Simulation summary

zinc-blende SiC, B(C)–Hᵢ pair, 3C polytype, charge +1, spin 1/2, about C2v symmetry, nucleus: Si with 1 H at 1.72 Å, 3 C at 1.84 to 1.89 Å and 1 B at 2.03 Å, 2.03 Å from the atom with the most spin, mean of 2 alike
functional: PBEsol on HSE06 geometries
remark: probably depends on the cell's size; the isotropic part lacks core polarization
isotropic ²⁹Si hyperfine coupling a: 6.54 MHz
axial ²⁹Si hyperfine coupling b (A∥ = a + 2b): -0.49 MHz

diamond cubic Si in Fd-3m, Au on Si's site next to interstitial Li, charge +1, spin 3/2, about C3v symmetry, nucleus: Si with 4 Si at 2.36 Å, 5.96 Å from the atom with the most spin, mean of 6 alike
functional: DD-PBE0 on HSE06 geometries
remark: the ground state is unsure; the isotropic part lacks core polarization
isotropic ²⁹Si hyperfine coupling a: -5.50 MHz
axial ²⁹Si hyperfine coupling b (A∥ = a + 2b): -1.52 MHz